We ran r2SCAN meta-GGA on Mo1 Nb1 (Cmm2, #35) and found that its λe-ph is 0.369 and its electron mean free path at 300 K is 10.97 nm.
We ran DFT (PBEsol) on Rh3Al (Pm-3m) and found that its λe-ph is 0.505 and its electron mean free path at 300 K is 3.938 nm.